DFT results

Q: What does r²SCAN give for GaIr2TiLa (I-4m2)?
A: The N(E) within ~0.2 eV of E_F is 0.750 states/eV per atom.

Q: What does MS-B86bl give for CuAg3 (R-3m)?
A: The N(E) within ~0.2 eV of E_F is 0.273 states/eV per atom.

Q: What does GGA-PBEsol give for Bi2Pd5Sr (Immm)?
A: The N(E) within ~0.2 eV of E_F is 0.516 states/eV per atom.

Task: estimate the GGA-PBEsol result for a (100)-oriented surface of Pt2FeTi (I4/mmm) (5.8 Å film) (remark: doubtful).
Answer: N(E) within ~0.2 eV of E_F 0.904 states/eV per atom, spin polarization around the Fermi energy -28.51 % and maximum spin magnetic moment on a single atom 3.013 μ_B

Task: estimate the vdW-DF-cx result for a (001)-oriented surface of Al2Zn3Pd2 (C2/m) (12.6 Å film).
Answer: N(E) within ~0.2 eV of E_F 0.402 states/eV per atom

Q: What does r2SCAN+rVV10 give for a (100)-oriented surface of Ni3Pt (I4/mmm) (3.6 Å film)?
A: The N(E) within ~0.2 eV of E_F is 1.200 states/eV per atom, the spin polarization around the Fermi energy is -70.98 % and the maximum spin magnetic moment on a single atom is 0.989 μ_B.

Q: What does r²SCAN give for the (100) surface of Fe2Zr2CSi2 (C2/m) (11.9 Å film) (remark: doubtful)?
A: The N(E) within ~0.2 eV of E_F is 0.484 states/eV per atom, the spin polarization around the Fermi energy is 2.99 % and the maximum spin magnetic moment on a single atom is 2.390 μ_B.

Task: estimate the r²SCAN result for MgNb2Ir2 (P4/mbm).
Answer: N(E) within ~0.2 eV of E_F 0.623 states/eV per atom

Task: estimate the GGA-PBEsol result for a (010)-oriented surface of Pd2B (Pnnm) (12.7 Å film).
Answer: N(E) within ~0.2 eV of E_F 0.289 states/eV per atom

Task: estimate the BLYP result for BaSr3Pd (I4mm).
Answer: N(E) within ~0.2 eV of E_F 0.689 states/eV per atom

Task: estimate the DFT-LDA result for a (11-20)-oriented surface of Hf4C3 (R-3m) (8.2 Å film).
Answer: N(E) within ~0.2 eV of E_F 0.490 states/eV per atom

Task: estimate the MVS result for a (110)-oriented surface of La2MgCa (P4/mmm) (8.5 Å film).
Answer: N(E) within ~0.2 eV of E_F 0.730 states/eV per atom